[PBE0-D3(BJ)] gaseous Al(NHtBu)3: d_Al-N (central atom-ligand bond) = 1.781 Å, IAO charge on the central Al = 1.16 e, net atomic charge of the central aluminum atom by Bader partitioning = 2.44 e
[B3LYP-D4/C-PCM] TS1 for Al-N cleavage of Al(OH)2(H2O)-NHAl(OH)2(H2O) (AlN cluster model) by aqueous F⁻, 3 further explicit waters, etchant at 1 mol/L, a path on which the metal first binds the new group; at this point: Al-F forms and 2 H transfers: r(Al–N_leaving) = 1.938 Å, abs(ν_imag) = 202 cm⁻¹, forming Al–F bond distance = 2.315 Å, angle between the forming bond and the leaving-group bond = 80 degrees
[ωB97X-D3(BJ)] gaseous Al(NMe2), name: (dimethylamido)aluminium: r(Al-N) = 1.799 Å
[ωB97X-D3(BJ)] an intermediate of the gas-phase ligand exchange Cu(iPr-amd) + Al(CH3)3 → Cu(CH3) + Al(iPr-amd)(CH3)2, singlet, with both the old and the new bonds; iPr-amd: N,N'-diisopropylacetamidinate: aluminum–nitrogen distance for the bond that the reaction forms = 1.97 Å, Mayer bond order (MBO) of the Al–N bond created during the reaction = 0.64